DFT results

| formula | case | method | remark | increase in infrared intensity per cell (equivalent single line of the same height) [km/mol] |
|---|---|---|---|---|
| OH-terminated α-cristobalite SiO<sub>2</sub>(101) with 4.9 single Si-OH groups per nm² | gain peak (mostly the scissor of CH2 bonded to C and Si) in the infrared difference spectrum (after less before, reacting groups only, field normal to the surface, 20 cm-1 line width) of the step O-H* + Si(nPr)(OMe)3 → O-Si(nPr)(OMe)2* + MeOH, supercell cross-section 1.6 nm² | r²SCAN+rVV10 | not checked against measurements; the product may have lower forms | 5.3 |
| β-Si<sub>3</sub>N<sub>4</sub>(0001) with surface densities of 6.0 nm⁻² for NH<sub>2</sub> and 6.0 nm⁻² for NH | gain peak (mostly the symmetric N-H stretch of weakly hydrogen-bonded NH2 bonded to Si; the higher in wavenumber of 2 such) in the infrared difference spectrum (after less before, reacting groups only, field normal to the surface, 20 cm-1 line width) of the step N-H* + Hf(MeCp)2Me(OMe) → N-Hf(MeCp)2(OMe)* + CH4, supercell cross-section 1.5 nm² | r²SCAN+rVV10 | not checked against measurements; the product may have lower forms | 7.2 |
| Si(100)-(2×1):H,NH<sub>2</sub> (one of each per dimer, NH<sub>2</sub> at the same end of every dimer in a row) | gain peak (mostly the N-H stretch of weakly hydrogen-bonded NH bonded to Mo and Si) in the infrared difference spectrum (after less before, reacting groups only, field normal to the surface, 20 cm-1 line width) of the step N-H* + MoO2Cl2 → N-MoO2Cl* + HCl, supercell cross-section 1.2 nm² | r²SCAN+rVV10 | not checked against measurements; this method's intensities are noisy on Si and Ge, and weak ones by twofold or more; the product may have lower forms | 7.9 |